Within DFT-PBEsol, HfTiCu4Al2 (space group P-6m2, #187) (remark: without LO-TO splitting) is found to have a highest optical phonon frequency at Γ of 347 cm^-1.

Within r²SCAN+rVV10, h-BN (space group P63/mmc) (+1.5% shear strain between [1-100] and [0001]) is found to have an E_strained − E_unstrained of 0.036 meV atom⁻¹ and a shear stress τ of 0.091 GPa.